First-principles data

When the (11-20) face of rhombohedral Sb (film thickness 15.1 Å) is calculated with PBEsol (remark: doubtful), the density of states within about 0.2 eV of the Fermi energy is 0.170 states/eV per atom.

When HfTi2N3 (space group I4/mmm) is calculated with r²SCAN+rVV10, the density of states within about 0.2 eV of the Fermi energy is 0.361 states/eV per atom.

When In (space group I4/mmm) is calculated with r²SCAN+D3(BJ), the density of states within about 0.2 eV of the Fermi energy is 0.424 states/eV per atom and the average band velocity magnitude at E_F is 15.76 10⁵ m/s.

We ran PBE on CuPt-ordered GaAs0.5Sb0.5 (space group R3m) (remark: doubtful) and found that its density of states within about 0.2 eV of the Fermi energy is 0.031 states/eV per atom.

When HfC (space group P63/mmc) is calculated with WC, the density of states within about 0.2 eV of the Fermi energy is 0.089 states/eV per atom.

We ran LDA on a sheet of ZrSnSe4 (space group C2/m) (1 layer) and found that its density of states within about 0.2 eV of the Fermi energy is 0.217 states/eV per atom.

When the (111) surface of Fe3Ge (space group Pm-3m) (6.2 Å film) is calculated with PBEsol (remark: doubtful), the density of states within about 0.2 eV of the Fermi energy is 0.651 states/eV per atom and the spin polarization near the Fermi level is -41.91 %.

We ran PBEsol on the (110) face of Nb (film thickness 4.7 Å) and found that its density of states within about 0.2 eV of the Fermi energy is 1.391 states/eV per atom.